Simulation summary

isolated V⁰–Pb⁰ atom pair, sign convention: + for a positive Pb end, state: lowest found
functional: scalar-relativistic r2SCAN
μ at 0.7 Å separation: -2.63 D
μ at 0.8 Å separation: -2.26 D
μ at 0.9 Å separation: -2.43 D
μ at 1 Å separation: -3.04 D
μ at 1.1 Å separation: -5.51 D
μ at 1.2 Å separation: -5.53 D

gaseous PHMe2
functional: PBE0-D3(BJ)
dipole moment μ: 1.34 D
orbital energy of the HOMO: -6.68 eV
calculated HOMO-LUMO energy gap: 6.46 eV
zero-point energy (ZPE): 220.0 kJ/mol
standard molar entropy S°_m(298 K): 293 J/(mol K)
strongest infrared absorption peak, harmonic wavenumber: 2375 cm^-1

gaseous TiF4(SMe2)
functional: PBE0-D3(BJ)
dipole moment μ: 4.80 D
orbital energy of the HOMO: -7.83 eV
calculated HOMO-LUMO energy gap: 5.43 eV
zero-point energy (ZPE): 228.6 kJ/mol
standard molar entropy S°_m(298 K): 447 J/(mol K)
strongest infrared absorption peak, harmonic wavenumber: 735 cm^-1

gaseous GeMe
functional: PBE0-D3(BJ)
dipole moment μ: 0.81 D
orbital energy of the HOMO: -4.76 eV
calculated HOMO-LUMO energy gap: 2.12 eV
zero-point energy (ZPE): 88.9 kJ/mol
standard molar entropy S°_m(298 K): 256 J/(mol K)
strongest infrared absorption peak, harmonic wavenumber: 589 cm^-1

gaseous HfCl2(OMe), name: dichloro(methoxo)hafnium
functional: ωB97M-V without VV10//ωB97X-D3(BJ)
molecular dipole moment: 3.15 D

gaseous Ge(NMe2)(OH)3
functional: PBE0-D3(BJ)
dipole moment μ: 0.94 D
orbital energy of the HOMO: -6.65 eV
calculated HOMO-LUMO energy gap: 6.06 eV
zero-point energy (ZPE): 326.1 kJ/mol
standard molar entropy S°_m(298 K): 426 J/(mol K)
strongest infrared absorption peak, harmonic wavenumber: 710 cm^-1

an isolated pair of neutral Be and In atoms, lowest electronic state found, positive if the In end is positive
functional: scalar-relativistic r2SCAN
μ at 0.9 Å separation: 0.26 D
μ at 1 Å separation: 0.43 D
μ at 1.1 Å separation: 0.56 D
μ at 1.2 Å separation: 0.63 D
μ at 1.3 Å separation: 0.63 D
μ at 1.4 Å separation: 0.56 D

an isolated pair of neutral P and Hf atoms, lowest electronic state found, positive if the Hf end is positive
functional: scalar-relativistic r2SCAN
μ at 0.6 Å separation: 3.49 D
μ at 0.7 Å separation: 3.37 D
μ at 0.8 Å separation: 3.18 D
μ at 0.9 Å separation: 2.82 D
μ at 1 Å separation: 1.73 D
μ at 1.1 Å separation: 1.92 D

gaseous PH2(SH), name: (sulfanyl)phosphine
functional: ωB97M-V without VV10//ωB97X-D3(BJ)
molecular dipole moment: 0.54 D

gaseous Co(guan)3, guan: N,N'-diisopropyl-2-dimethylamidoguanidinato
functional: PBE0-D3(BJ)
dipole moment μ: 0.40 D
orbital energy of the HOMO: -5.15 eV
calculated HOMO-LUMO energy gap: 4.89 eV
zero-point energy (ZPE): 2294.8 kJ/mol
standard molar entropy S°_m(298 K): 1059 J/(mol K)
strongest infrared absorption peak, harmonic wavenumber: 1582 cm^-1

gaseous Pt(MeCp), name: (methylcyclopentadienyl)platinum
functional: ωB97M-V without VV10//ωB97X-D3(BJ)
molecular dipole moment: 0.72 D

gaseous Al(SiHCl2)(CH3)2
functional: ωB97X-D3(BJ)
molecular dipole moment: 3.07 D